Computed values

intermetallic ScAl₂ (space group P6₃/mmc) | r2SCAN | volume: 18.0 Å³ per atom
BaSrCdPBi (space group Cmc2₁), (110)-oriented surface, 13.3 Å thick | HSE06 | electron affinity: 2.00 eV
intermetallic Nb₂Au (space group I4/mcm) | r2SCAN | lattice constant a: 6.492 Å | lattice constant c: 5.222 Å | density: 11.55 g/cm³ | mean distance to the nearest neighbour: 2.649 Å | mean distance from Nb to its 5 nearest neighbours: 2.782 Å
intermetallic Rh₂AgSn₄ (space group R3̄m), (101̄1)-oriented surface, 3.6 Å thick | r2SCAN | mean distance to the nearest neighbour: 2.592 Å | distance between the film's outermost nuclei: 1.890 Å | shortest distance between two atoms: 2.542 Å
BaPdNiZn (space group R3m) | r2SCAN | density of states within about 0.4 eV of the Fermi level: 0.529 states/eV per atom
tin oxide (Sn₅O₆) (space group P2₁/c), N dopant on an O site (NO) (site 3 of 3), doped with 8.33% nitrogen | HSE06 | calculated widest gap near the Fermi level: 1.240 eV | calculated gap between filled and empty levels: 0.000 eV
GaAl₂P₂Sb (space group Cm), (010)-oriented surface, 4.0 Å thick | HSE06 | mean distance to the nearest neighbour: 2.348 Å | distance between the film's outermost nuclei: 3.145 Å | shortest distance between two atoms: 2.288 Å
Ti2Ni3Cu3 (space group R32), neutral B interstitial, 32-atom cell | r2SCAN | density of states within about 0.4 eV of the Fermi level: 0.428 states/eV per atom
Li₃TaO₄ (lithium orthotantalate) (space group Pmn2₁) | PBEsol | density: 4.956 g/cm³ | mean distance to the nearest neighbour: 1.896 Å | lattice constant a: 6.559 Å | lattice constant b: 5.652 Å | mean distance from Ta to its 4 nearest neighbours: 1.864 Å
sodium silver lead chloride (Na₂AgPbCl₆) (space group R3), neutral Cl monovacancy (VCl) (site 2 of 2), 30-atom cell, chemical potentials of the pure elements | BEEF-vdW (remark: doubtful: it includes the strain energy of another functional's geometry) | formation energy: 0.59 eV
intermetallic Ta₂CoNi₅Al₄ (space group I4/mmm) | r2SCAN | volume: 12.4 Å³ per atom
HfGe₃O₈ (space group P2/m), Ag dopant on a Ge site (AgGe) (site 2 of 2), substituted fraction x = 1/12 | HSE06 | calculated widest gap near the Fermi level: 1.642 eV | calculated gap between filled and empty levels: 1.642 eV | net spin moment of the cell: 1 μB | largest spin moment on one atom: 0.366 μB